DFT results

Within DFT (PBEsol), an atomically thin sheet of PtNiMn2Cl8 (remark: not the ground state) is found to have a mean nearest-neighbor separation of 2.350 Å, a separation of the outermost nuclei along the surface normal of 3.171 Å, a cell parameter a of 6.941 Å, a length of lattice vector b of 12.99 Å, an average distance between Ni and its 6 nearest neighbours of 2.401 Å and an average distance between Pt and its 6 nearest neighbours of 2.593 Å.